Simulation summary

compound & space group & system & method & remark & ²⁹Si Fermi contact term [MHz] & ²⁹Si anisotropic HFCC A_aniso (A∥ = A_iso + 2A_aniso) [MHz] \\
\hline
diamond cubic Si & Fd-3m, #227 & vacancy next to an interstitial lithium atom, charge +1, spin 1, about Cs symmetry, nucleus: Si with 3 Si at 2.35 to 2.36 Å, 3.97 Å from the atom with the most spin & PBEsol on HSE06 geometries & rough, as it's sensitive to the k-mesh; the isotropic part lacks core polarization & -1.93 & 1.64 \\